Computed values

Compound & Symmetry & Method & Remark & Magnetization M [μ_B/atom] & observed \\
\hline
V & Im$\bar{3}$m, #229 & vdW-DF3-opt2 & - & 0.00 & - \\
Ru2VSi & Fm-3m & GGA-PBEsol & in its own antiferromagnetic order & 0.00 & - \\
Ta & Im-3m & SCAN & - & 0.00 & - \\
CsCl-type CoHf & - & vdW-DF-cx & - & 0.14 & - \\
layered VLiO$_2$ & - & revPBE+D3 & in its own antiferromagnetic order & 0.00 & - \\
B2 IrZr & - & r²SCAN+D3 & - & 0.00 & - \\
KYbSiS4 & P21 & r²SCAN0 & in its own antiferromagnetic order & 0.00 & - \\
CuAl2-type Mn$_2$B & - & rVV10 & in its own antiferromagnetic order & 0.00 & - \\
rutile CrO$_2$ & P4$_2$/mnm, #136 & AM05 & - & 0.67 & saturation moment per atom 0.677 μB (0 K) \\
MgCu2-type Fe$_2$Y & - & r²SCAN+D3 & - & 1.23 & saturation moment per atom 0.967 μB (0 K) \\
spinel V$_2$FeO$_4$ & - & vdW-DF2 & - & 0.00 & saturation moment per atom 0.279 μB (spinel, 4.2 K) \\
FeLa$_4$Sb$_2$Se$_{10}$ & Pbcm, #57 & PBE+D3 & D3 may have made this false; in its own antiferromagnetic order & 0.00 & - \\